Compound, Symmetry, System, Functional, Remark, Result
Cu₂Pd₂Ba₃ (010), C2/m, d_slab = 8.7 Å, DFT-PBEsol, -, electron work function 2.51 eV
IrRuLa₂P₂O₂, P4̄m2, "neutral vacancy on the P sublattice, 32 atoms/cell", DFT (r2SCAN), -, density of states within about 0.4 eV of the Fermi energy 0.176 states/eV per atom
GeSc₂Te₄ (100), I4̄m2, d_slab = 5.8 Å, DFT-PBEsol, -, electron affinity χ 4.28 eV
Ge₂PtSe₂Te₂, -, "substitutional Bi on the Ge site in a sheet, 1 in every 10 substituted", vdW-DF3-opt1, doubtful, electron work function 5.30 eV
Hf2Nb2C3, C2/m, -, DFT (r2SCAN), -, "a-axis length 10.82 Å; b-axis length 3.238 Å; unit-cell edge length c 5.512 Å; density 10.23 g/cm3; average nearest-neighbour interatomic distance 2.200 Å; ∠(a, c) of the conventional cell 103.2 deg"
WMo2S3Te3, Cm, "sheet, 1 layer", HISS, -, calculated E_g^dir 1.938 eV; hole effective mass (harmonic mean over directions) 2.420 m0
AuAsTe (010), Pnma, d_slab = 9.0 Å, DFT-PBEsol, -, average nearest-neighbour interatomic distance 2.515 Å; z_max − z_min of the slab's atomic positions 6.976 Å; smallest interatomic separation 2.433 Å
AlGa₂Fe₆ (100), C2/m, d_slab = 7.9 Å, DFT (r2SCAN), "doubtful: the cells may differ in a second way, such as a distortion that only some of them made, so their differences needn't come from the stated change", electron work function 3.79 eV
ordered In₀.₂₅Ga₀.₇₅Se₀.₇₅S₀.₂₅, -, "neutral vacancy on the Se sublattice (next to 1 Ga and 2 In) in a sheet, 32 atoms/cell", DFT (r2SCAN), doubtful, electron affinity χ 4.23 eV
Nb2Mo, I4/mmm, "(001) surface, 4.9 Å film", DFT (LDA), -, electron work function 3.34 eV
AgRb₅O₂Te, P4/mmm, "neutral Te on the Ag site, 36 atoms/cell", DFT-PBEsol, -, net spin magnetic moment per cell 1 μB; maximum spin magnetic moment on a single atom 0.228 μB
ZnBeCu₄Ge₂Se₆Te₂, Pm, -, DFT-PBEsol, -, average volume per atom 22.0 Å3/atom
gallium selenide, -, "substitutional Te on the Se site (site 1 of 3) in a sheet, 1 in every 18 substituted", BLYP+D3(BJ), doubtful, electron affinity χ 3.32 eV
Cu₂Pt (101̄0), P3̄m1, d_slab = 6.9 Å, DFT-PBEsol, -, calculated energy band gap 0.00 eV
In6NP3As2, Cm, "neutral P vacancy (site 2 of 3), 36-atom cell", hybrid DFT (HSE06), -, calculated maximum bandgap in the neighbourhood of the Fermi energy 0.286 eV; calculated energy gap between occupied and unoccupied states 0.000 eV
HfYSb, P4/nmm, -, PET-OMat-S (machine-learned potential), -, c44 40.41 GPa; polycrystalline Poisson's ratio ν (Hill average) 0.303; polycrystalline longitudinal sound velocity 3.874 km s⁻¹; transverse acoustic velocity v_T in polycrystalline form 2.061 km s⁻¹; θ_D from elastic constants 233.8 K
NaSO₄ (001), P1̄, d_slab = 11.5 Å, r2SCAN+D3(BJ), -, surface formation energy 0.37 J m⁻²
NiRhLaSi₂, P4/nmm, -, MACE-MPA-0 (machine-learned potential), without LO-TO splitting, maximum zone-center phonon frequency (no LO-TO splitting) 297 cm⁻¹
IrLa₂ (101̄0), P3̄m1, d_slab = 3.6 Å, DFT (r2SCAN), -, density of states within about 0.2 eV of the Fermi energy 1.677 states/eV per atom
ordered Ga₀.₇₅Al₀.₂₅P₀.₅Sb₀.₅, C2, "substitutional Te on the P site, 1 in every 8 substituted", hybrid DFT (HSE06), -, calculated maximum bandgap in the neighbourhood of the Fermi energy 1.489 eV; calculated energy gap between occupied and unoccupied states 0.000 eV
AlLa₃MgS₇, P6₃, "substitutional P on the S site (site 3 of 3), 1 in every 14 substituted", DD-r2SCANH, doubtful, calculated maximum bandgap in the neighbourhood of the Fermi energy 1.790 eV
La3LuW6O24, P1, -, DFT (LDA), -, calculated energy band gap 3.64 eV
NbSnPt2S8, C2/m, "neutral Pt-on-S antisite (site 2 of 4), 24-atom cell, from the pure elements", rVV10, -, defect formation enthalpy ΔH_f 1.22 eV
La2Fe2Al2C, C2/m, "K substituting for La, 1 in 8", AM05, -, density of states within about 0.4 eV of the Fermi energy 0.789 states/eV per atom
BaAgSbSe3, P21/m, "(010) surface, 10.6 Å film", BLYP, -, electron affinity χ 3.20 eV
TiSi₂C₃, Imm2, "substitutional Ga on the Si site, 1 in every 10 substituted", LAK, doubtful: it includes the strain energy of another functional's geometry, substitution energy 2.44 eV
YRh2Sn, I4/mmm, "(100) surface, 6.7 Å film", DFT (LDA), doubtful: it includes the strain energy of another functional's geometry, surface formation energy 1.50 J m⁻²
Co₂RhMgC, Pmmm, "substitutional Li on the Mg site, 1 in every 6 substituted", HISS, "doubtful: the cells may be in different spin or electronic states, so their differences needn't come from the stated change", density of states within about 0.4 eV of the Fermi energy 0.235 states/eV per atom; near-E_F spin polarization 8.00 %; net spin magnetic moment per cell 19.67 μB; maximum spin magnetic moment on a single atom 1.836 μB
Y₃PSb₂ (100), I4/mmm, d_slab = 4.2 Å, DFT (LDA), doubtful: it includes the strain energy of another functional's geometry, surface formation energy 1.09 J m⁻²
Al₆Cu₆Ti, C2/m, "neutral C interstitial defect, 26-site supercell, all Δμ = 0 relative to the elemental phases", PET-OMat-S (machine-learned potential), -, defect formation enthalpy ΔH_f 1.64 eV
ordered MgS₀.₂₅Te₀.₇₅, Pmm2, -, DFT (r2SCAN), -, calculated maximum bandgap in the neighbourhood of the Fermi energy 2.381 eV; calculated energy gap between occupied and unoccupied states 2.381 eV
Al₂Sc₂YN₅, C2/m, -, SevenNet-0 (machine-learned potential), -, θ_D from elastic constants 714.0 K